First-principles data

Task: estimate the a mean-field microkinetic model on optB88-vdW//rev-vdW-DF2 (worse than guessing on published processes) result for thermal ALD of Mo on Mo(110) from MoF6, then HI, then H2 (doses: 10 Pa for 2 s then 100 Pa for 10 s then 100 Pa for 10 s, with 5 s purges) (remark: this model missed its lab check).
Answer: bottom of the ALD process temperature window, scan of 50–400 °C 275 °C and high-temperature end of the ALD window for a scan from 50 to 400 °C 400 °C

Task: estimate the a mean-field microkinetic model on rev-vdW-DF2 (worse than guessing on published processes) result for thermal ALD of RhAl on Al/Rh-terminated RhAl(110) from Rh(C2H4)2Cp, then Al(CH3)2Cl, then H2 (doses: 10 Pa for 2 s then 100 Pa for 10 s then 100 Pa for 10 s, with 5 s purges) (remark: this model missed its lab check; the model has no sink for the precursor's carbon, so any that stays limits growth; the precursor may go on decomposing, so the real window may end far lower; the film may be impure; by-products leave only because the model's crowding weakens their binding).
Answer: bottom of the ALD process temperature window, scan of 50–400 °C 175 °C